* CSe₂ (space group Cmce, #64): LAK (remark: doubtful: it includes the strain energy of another functional's geometry) energy per atom referenced to the Pbcn structure -10.62 meV atom⁻¹